Calculated properties

- Cd4Te3Se (R3m), In on the Cd site (InCd), at (0, 0, 0.74), Wyckoff 3a: DFT-HSE06 charge-state transition level (0/+) referenced to the VBM 1.18 eV, donor ionization energy (0/+) 0.01 eV
- V8N (P42/mnm), dilute In solute: DFT-r2SCAN (remark: it replaces V; with a chemical potential of -0.03 eV for the replaced atom) solution enthalpy referenced to the pure solute element 0.68 eV
- orthorhombic LaTaO4 (0 1 0) surface, outermost layer O, subsurface La, from the bulk band edges: DFT-r2SCAN conduction band minimum below the vacuum level 2.6 eV
- Ba2YInTe5 (1 0 0) surface (Cmc2_1), outermost layer Ba2YInTe5, subsurface Ba2YInTe5: r2SCAN+rVV10 change in distance of the outermost Ba atoms from the slab midplane on relaxation -0.18 Å, change in distance of the outermost Y atoms from the slab midplane on relaxation -0.53 Å, change in distance of the outermost In atoms from the slab midplane on relaxation -0.39 Å
- α-AgI3O8, O-site vacancy (VO), multiplicity 4, Wyckoff letter c, fractional position 0.08, 0.25, 0.41: DFT-HSE06 (remark: further charges may be stable) charge-state transition level (0/2+) referenced to the VBM 1.16 eV, charge-state transition level (0/2+) under the CBM 2.57 eV
- Ag2MgSiS4 (1 1 2) surface (I-4), outermost layer S, subsurface Ag2MgSi, from the bulk band edges: DFT-r2SCAN conduction band minimum below the vacuum level 4.7 eV
- CdZnS2 (Pmc2_1), vanadium on the Zn site, at the defect's most favorable μ limit: r2SCAN with HSE06 band edges energy of formation for net charge +3 with the electron chemical potential at the VBM -0.66 eV, energy of formation for net charge +2 with the electron chemical potential at the VBM -0.94 eV, energy of formation for net charge +1 with the electron chemical potential at the VBM -0.73 eV, energy of formation for net charge 0 with the electron chemical potential at the VBM 1.18 eV, energy of formation for net charge -1 with the electron chemical potential at the VBM 4.68 eV
- SrGe(PO4)2 (C2/m), neutral Ge vacancy, Ge-rich: DFT-r2SCAN E_form 12.0 eV
- wurtzite ZnS (P6_3mc), S-site vacancy (VS): r2SCAN with HSE06 band edges (remark: further charges may be stable) charge-state transition level (0/2+) referenced to the VBM 1.57 eV, charge-state transition level (0/2+) under the CBM 1.86 eV, charge-state transition level (2-/0) referenced to the VBM 3.03 eV, charge-state transition level (2-/0) under the CBM 0.41 eV
- CdZn3Se4 (Amm2), (001) surface, ending in half a plane of Zn over 2 Se and, on the other side, ending in half a plane of Zn over Se: r2SCAN+rVV10 averaged surface energy E_surf 0.63 J/m^2, directionally averaged mean tensile surface stress f -0.1 N/m
- Ba2Ta6O15(TeO3)2 (2 0 -1) surface (C2/m), outermost layer a half-occupied layer of O, subsurface 3 O: DFT-r2SCAN E − E_VBM of occupied surface states 0.19 eV, directionally averaged tensile surface stress 1.5 N/m
- low quartz (SiO2), C-N pair (CO–NO): PBE0 (remark: C_O–N_O(-1) has rearranged away from the named sites; C_O–N_O(-1) may not be converged) pair binding energy for C_O^{0} + N_O^{-} → (C_O–N_O)^{-} (isolated defects minus complex) 1.15 eV
- Ca3InN3 (0 1 0) surface (Cmcm), outermost layer Ca, subsurface Ca2N3, from the bulk band edges: DFT-r2SCAN ionisation energy 3.3 eV
- AgInSeS (Cc), F on the Se site (FSe), at the defect's most favorable μ limit: r2SCAN+rVV10 with HSE06 band edges formation energy for EF in the middle of the band gap 1.09 eV
- hafnon (HfSiO4), F-vacancy pair (FO–VSi): DFT-HSE06 (remark: F_O–v_Si(+1) can rearrange into a lower defect; the host may rearrange around F_O–v_Si(+1); F_O–v_Si can rearrange into a lower defect) total magnetic moment in charge state +1 2 μB
- MnAl0.5Ir0.5 (P4/mmm), random mixed crystal: DFT-r2SCAN formation energy from the elements -0.4 eV atom⁻¹
- CaIr0.75Pt0.25O3 (Cmcm), random mixed crystal: DFT-r2SCAN formation energy from the elements -1.9 eV atom⁻¹
- BaSiN2 (Cmce), Ba self-interstitial (Ba_i): r2SCAN with HSE06 band edges (remark: further charges may be stable) number of unpaired electrons (q = +2) 0.00, number of unpaired electrons (q = +1) 1, number of unpaired electrons (q = 0) 2
- V4SiSb2 (1 0 0) surface (I4/mcm), outermost layer a half-occupied layer of Sb, subsurface V, a half-occupied layer of Sb and V: DFT-r2SCAN directionally averaged tensile surface stress 1.4 N/m
- InGeTe3 (10-14) surface (R-3), outermost layer Te, subsurface InTe and Ge: r2SCAN+rVV10 theoretical band gap energy at the crystal face 0.87 eV
- Ca2V2O7 (P-1), Ca vacancy hopping, ion charge: 2, path: the easiest: HSE06 on a learned potential's paths activation barrier for hopping 1.24 eV
- Pd16S7 (I-43m), S vacancy hopping, path: the easiest: r2SCAN on a learned potential's paths activation barrier for hopping 0.51 eV
- Ca2Mg2As3 (C2/m), (10-1) surface, ending in Mg over CaAs2, from the bulk band edges: DFT-r2SCAN conduction band minimum below the vacuum level 2.9 eV
- NdOCl (P4/nmm), interstitial Nd: DFT-HSE06 (remark: 4f levels left out) charge-state transition level (2+/3+) referenced to the VBM 3.60 eV, charge-state transition level (2+/3+) under the CBM 2.46 eV, charge-state transition level (+/2+) referenced to the VBM 3.80 eV, charge-state transition level (+/2+) under the CBM 2.27 eV, charge-state transition level (0/+) referenced to the VBM 4.81 eV, donor ionization energy (0/+) 1.26 eV
- GaNb4S8 (1 1 0) surface (F-43m), outermost layer 2 S, subsurface Nb: DFT-r2SCAN change in distance of the outermost S atoms from the slab midplane on relaxation 0.01 Å
- Gd2HfO5 (Cmcm), (110) surface, ending in 3 O over Hf: DFT-r2SCAN sphere-integrated magnetic moment of the topmost gadolinium atoms 6.81 μB
- TeSe2 (R-3m), Te-site vacancy (VTe): r2SCAN+rVV10 with HSE06 band edges (remark: further charges may be stable) charge-state transition level (4-/0) referenced to the VBM 0.37 eV, charge-state transition level (4-/0) under the CBM 0.04 eV
- alpha-Al2O3 (R-3c), F-Ti pair (FO–TiAl): DFT-r2SCAN charge-state transition level (+/2+) referenced to the VBM 3.01 eV, charge-state transition level (0/+) referenced to the VBM 4.75 eV, charge-state transition level (2-/0) referenced to the VBM 6.70 eV
- BaHfN2 (P4/nmm), self-trapped hole polaron: DFT-r2SCAN (remark: no self-trapped carrier was found) energy gain of the trapped state over the delocalized state 0.00 eV
- Ba3Al3As5 (R-3c), As-on-Al antisite defect (AsAl), 36f (0.03, 0.48, 0.05), growth conditions giving the lowest defect formation energy: r2SCAN+rVV10 with HSE06 band edges formation energy for EF in the middle of the band gap 0.98 eV
- Ba2Sn (1 0 0) surface (Pnma), outermost layer Ba, subsurface Ba, from the bulk band edges: DFT-r2SCAN ionisation energy 1.9 eV
- Si5O(PO4)6 (R-3), O self-interstitial (O_i): r2SCAN with HSE06 band edges (remark: further charges may be stable) number of unpaired electrons (q = 0) 0.00, number of unpaired electrons (q = -1) 1, number of unpaired electrons (q = -2) 0.00